r²SCAN+rVV10 gives MoO₂Cl₂ adsorbed at the bare (110) facet of GaSb (coverage 0.63 per nm², intact) a shortest interfacial Mo-Sb bond, adsorbate Mo to substrate Sb of 2.95 Å, a shortest interfacial O-Ga bond, adsorbate O to substrate Ga of 2.05 Å, a largest Δd(Mo-Cl) on adsorption of 0.229 Å and a largest Δd(Mo-O) on adsorption of 0.072 Å.